{"compound": "Mg adatom on free-standing graphene with a divacancy having 4 edge C atoms substituted by O", "system": "at its adsorption site", "method": "r2SCAN+rVV10", "remark": "the spin state depends on the k-mesh", "Hirshfeld spin moment of Mg [Bohr magnetons]": 0.76, "net spin magnetization [Bohr magnetons]": 1}
{"compound": "one Mg atom on free-standing pristine monolayer 1T-PtSe2", "system": "at its deepest site", "method": "r2SCAN+rVV10", "Hirshfeld spin moment of Mg [Bohr magnetons]": 0.00, "net spin magnetization [Bohr magnetons]": 0}
{"compound": "lone magnesium atom on a free-standing one-layer 1T-HfS2 membrane with two S vacancies, one in each face and as near each other as possible", "system": "at the saddle point for penetration through the sheet", "method": "r2SCAN+rVV10", "remark": "the spin state depends on the k-mesh", "Hirshfeld spin moment of Mg [Bohr magnetons]": 0.00, "net spin magnetization [Bohr magnetons]": 0}
{"compound": "one Mg atom on free-standing monolayer 1T-HfSe2 with one Se vacancy in the upper face", "system": "where it lands from above", "method": "r2SCAN+rVV10", "remark": "the spin state depends on the k-mesh", "Hirshfeld spin moment of Mg [Bohr magnetons]": 0.00, "net spin magnetization [Bohr magnetons]": 2}